Simulation summary

Σ3 (110) twist grain boundary in bcc V by DFT-r2SCAN => shortest V-V distance 2.54 Å